Task: estimate the PBE0-D3(BJ)//ωB97X-D3(BJ) result for the gas-phase protolysis of SiH2(N(CH3)2)(NH2) with NH3 to SiH(N(CH3)2)(NH2)2 + H2.
Answer: H(products) − H(reactants) at 298 K -56.6 kJ/mol

Q: What does harmonic transition-state theory on RPBE//rev-vdW-DF2 give for the reaction Rh(MeCp)(chd)* → Rh(cyclo[C(CH2)CHCHCHCH])(chd)* + H* on Rh(211) precovered with 7.3 CO per nm² (1.78 nm² cell, chd: 1,3-cyclohexadiene) (remark: the barrier may be too high, as the path starts above the reactants' lowest state; may be too fast, as any rise to the separated fragments isn't counted)?
A: The common logarithm of the reaction probability per surface collision from the gas phase at 300 °C, layer blocking not included is -22.0.

Task: estimate the r2SCAN-D4//ωB97X-D3(BJ) result for the oxidative addition Ru(CO)3(g) + H2S(g) → RuH(SH)(CO)3(g) (remark: the same calculation in ωB97M-V missed its lab check on transition metals' reaction enthalpies).
Answer: H(products) − H(reactants) at 298 K -201.4 kJ/mol

Q: What does a mean-field microkinetic model on optB88-vdW//rev-vdW-DF2 (worse than guessing on published processes) give for Ni(111) surface under thermal ALD of Ni with Ni(CH2CHCH2)2, O2 and H2 supplied in turn (doses: 10 Pa for 2 s then 100 Pa for 10 s then 100 Pa for 10 s, with 5 s purges) (remark: this model missed its lab check; the model has no sink for the precursor's carbon, so any that stays limits growth)?
A: The T_low of the atomic layer deposition window, scanned from 50 to 400 °C is 100 °C.